DFT results

We ran r2SCAN on In on Al's site in NbAl3 (space group I4/mmm) (the lowest of the inequivalent sites) (remark: not checked against measurements) and found that its solution energy (against bulk In and bulk Al) is 0.95 eV.

We ran optB86b-vdW on r²SCAN geometries on indium replacing nitrogen in Ti<sub>2</sub>N (dititanium nitride) (space group P4<sub>2</sub>/mnm) (element-rich limits at μ<sub>i</sub> = μ<sub>i</sub>(pure element) or where a vacancy formation energy reaches zero, other compounds neglected) (remark: not checked against measurements) and found that its solution energy (Ti-rich, In from bulk In) is 5.89 eV and its solution energy (N-rich, In from bulk In) is 10.24 eV.

When rhenium replacing tungsten in WC (tungsten monocarbide) (space group P-6m2) is calculated with optB86b-vdW on r²SCAN geometries (remark: not checked against measurements), the solution energy (against bulk Re and bulk W) is 0.18 eV.

When sodium replacing tantalum in TaN (tantalum(III) nitride) (space group P-62m) (energetically preferred site among the inequivalent ones) is calculated with optB86b-vdW on r²SCAN geometries (remark: not checked against measurements; may not be converged with the cell's size), the solution energy (against bulk Na and bulk Ta) is 2.01 eV.

We ran RPBE on r²SCAN geometries on lithium replacing aluminum in intermetallic ScAl (space group Pm-3m) (remark: not checked against measurements) and found that its solution energy (against bulk Li and bulk Al) is 0.41 eV.

We ran RPBE on r²SCAN geometries on tungsten replacing nickel in Ni<sub>3</sub>Si (trinickel silicide) (space group Pm-3m) (element-rich limits at μ<sub>i</sub> = μ<sub>i</sub>(pure element) or where a vacancy formation energy reaches zero, other compounds neglected) (remark: not checked against measurements) and found that its solution energy (Ni-rich, W from bulk W) is 1.67 eV and its solution energy (Si-rich, W from bulk W) is 1.10 eV.

When an additional germanium atom in the amorphous W<sub>36</sub>Si<sub>14</sub>N<sub>50</sub> matrix (starting positions at the largest voids, after relaxation, mean over sites) is calculated with PBEsol on r²SCAN geometries (remark: not checked against measurements; a learned potential made the glass; the glass settled further at some sites), the solution energy (against bulk Ge) is 0.32 eV.

When the bound P–vacancy pair, with the vacancy on the Ta site, in Ta<sub>2</sub>N (tantalum heminitride) (space group P-31m) (P at Ta vacancy, 5 Ta and 1 N neighbours, host N displaced off lattice sites, vacancy formation included, P from PH<sub>3</sub> releasing H<sub>2</sub>, elemental Ta reference) is calculated with PBEsol on rescaled r²SCAN geometries (remark: not checked against measurements), the solution energy (without zero-point energy) is 2.50 eV and the solution energy (with zero-point energy from r2SCAN) is 2.34 eV.

When an additional iridium atom in the amorphous HfAl<sub>2</sub>O<sub>5</sub> matrix (charge -1, Fermi level at the gap centre, ⟨lowest-energy site⟩ averaged over the simulation cells) is calculated with PBEsol on r²SCAN geometries (remark: not checked against measurements; a learned potential made the glass; the glass settled further in some cells), the solution energy (against bulk Ir) is 4.17 eV and the solution energy (against a free Ir atom) is -4.20 eV.

When potassium replacing niobium in niobium nitride (Nb<sub>4</sub>N<sub>3</sub>) (space group I4/mmm) (most stable of the symmetry-inequivalent sites, chemical-potential limits from the pure elements or the onset of spontaneous vacancies, other compounds neglected) is calculated with PBEsol on r²SCAN geometries (remark: not checked against measurements), the solution energy (Nb-rich, K from bulk K) is 4.41 eV and the solution energy (N-rich, K from bulk K) is 2.37 eV.

When antimony replacing aluminum in TiAl<sub>3</sub> (titanium trialuminide) (space group I4/mmm) (energetically preferred site among the inequivalent ones) is calculated with optB86b-vdW on r²SCAN geometries (remark: not checked against measurements), the solution energy (against bulk Sb and bulk Al) is 0.25 eV.

When gold replacing carbon in titanium aluminum carbide (Ti<sub>2</sub>AlC) (space group P6<sub>3</sub>/mmc) is calculated with RPBE on r²SCAN geometries (remark: not checked against measurements), the solution energy (against bulk Au and diamond) is 5.96 eV.